DFT results

intermetallic BaZrRhAl (F-43m, No. 216) by PET-OMat-S (machine-learned potential) => enthalpy of formation 0.15 eV atom⁻¹
BiAsTe2S (P2/m, No. 10) by HSE06+D3(BJ) => me* 0.09 mₑ
InAl3N2As2 (P3m1) by vdW-DF3-opt1 => V/N 17.6 A^3/atom
In4Ga2N3As3 (Pmm2, No. 25) by r²SCAN => V/N 19.6 A^3/atom
Al6As5Sb (P3m1, No. 156) by GGA-PBEsol (remark: doubtful) => static k value 12.0
Ta2ZrSiC2 (P63mc, No. 186), using the ZrTa2AlC2 cell parameters by r²SCAN => ρ(300 K) 81.5 μΩ·cm
francium cesium bromide (FrCs3Br4) (Cmmm, No. 65), ε_biax = -0.75% in the (010) plane by DD-RSH-CAM => calculated direct band gap 7.452 eV
intermetallic InCu4Sn (F-43m, No. 216), using the AgCu4Sn cell parameters by vdW-DF-cx => average DOS within approximately ±0.2 eV of the Fermi level 0.229 states/eV per atom
In2Sr2Si2PN5 (P1, No. 1) by r²SCAN+SOC => calculated band gap Eg 1.89 eV
HfRhPdZn (I-4m2) by HSE => calculated band gap Eg 0.00 eV
A-type Y2O3, sheared by +5.4% between the [0001] and [11-20] axes by HSE => calculated direct band gap 5.932 eV; vs lab value: unstrained Y2O3 (cubic, Ia-3): band gap = 5.6 eV
CdB2SiO6 (R-3) by revPBE0 => bulk modulus B0 165 GPa
W2Ni (I4/mcm) by r²SCAN => enthalpy of formation 0.12 eV atom⁻¹
ZrSiO4 (I-4m2, No. 119) by DD-RSH-CAM => calculated band gap Eg 6.49 eV; vs lab value: ZrSiO4 (phase not stated): band gap = 6.5 eV
AsP3O4F4 (P1) by HSE06+D3(BJ) => calculated band gap Eg 5.13 eV
lead silver sulfide (PbAg2S2) (P-3m1, No. 164) by WC => V/N 21.7 A^3/atom
palladium nickel silicide (PdNiSi4) (R-3m, No. 166) by HSE => V/N 14.4 A^3/atom
intermetallic CaZn (Pm-3m, No. 221) by HSE => average DOS within approximately ±0.4 eV of the Fermi level 0.567 states/eV per atom, largest normal-mode wavenumber at the simulation cell's Brillouin-zone center 169.6 cm-1
Zn2Al (I4/mmm) by GGA-PBEsol (remark: without LO-TO splitting) => top zone-centre optical mode 329 cm-1
Ba4Hg2BiAsSb2 (Pm) by HSE (remark: doubtful: the cell and its end members may not have kept one structure) => formation energy referenced to the P21/m phases of Ba2HgAsSb and Ba2HgBiSb 26.45 meV/atom
cesium potassium thallium iodide (Cs2KTl3I6) (Cm, No. 8) by r²SCAN => me* 0.40 mₑ
intermetallic TiAg2In (P4mm, No. 99) by r²SCAN => volumetric mass density 8.633 g/cm3, average nearest-neighbour interatomic distance 2.896 angstrom, unit cell dimension a 3.010 angstrom, c-axis lattice parameter 8.036 angstrom, Ti-site bond length averaged over the 12 nearest neighbours 2.941 angstrom
stannite HgCu2SiTe4 (I-42m, No. 121) by r²SCAN => shear modulus (VRH average) 24.19 GPa, isotropic Young's modulus in the Voigt–Reuss–Hill (VRH) scheme 63.09 GPa, elastic stiffness c11 74.77 GPa, elastic stiffness c12 42.54 GPa, elastic stiffness c13 44.37 GPa
lutetium yttrium aluminum oxide (Lu2YAlO6) (R-3, No. 148) by DFT-LDA => V/N 11.9 A^3/atom
indium gallium aluminum phosphide (InGa3Al4P8) (R3m, No. 160) by MACE-MPA-0 (machine-learned potential) => lowest zone-centre optic mode frequency (negative when imaginary) 37.67 cm-1
intermetallic LiLuNiSn (F-43m, No. 216) by SevenNet-l3i5 (machine-learned potential) (remark: without LO-TO splitting) => top zone-centre optical mode 369 cm-1
cesium rubidium gold oxide (CsRbAu2O4) (Amm2, No. 38) by MACE-MPA-0 (machine-learned potential) => polycrystalline transverse sound velocity 1.601 km s⁻¹, Debye temperature (elastic) 184.4 K
Pt4SiGe3 (R3m, No. 160), using the Sn4SiGe3 cell parameters by GGA-PBEsol (remark: doubtful: a control may not isolate what it is meant to, or may not be quite as described; without LO-TO splitting) => top zone-centre optical mode 291 cm-1
Nb2CSe2 (R-3m, No. 166) by HSE06+D3(BJ) => V/N 16.1 A^3/atom
Sc2ZnTiO6 (R-3) by r²SCAN+D3(BJ)-ATM => V/N 11.1 A^3/atom
intermetallic BaPdCuGa (R3m, No. 160), ε_biax = +3% in the (0001) plane by TM => V/N 23.7 A^3/atom
intermetallic WMoSn (I4/mmm, No. 139), at 4.5 GPa by AM05 => V/N 17.8 A^3/atom